Calculated properties

Q: What does r2SCAN give for a (11-22) slab of Lu5Ge3 (P6_3/mcm)?
A: The surface energy per unit area is 1.37 J/m^2.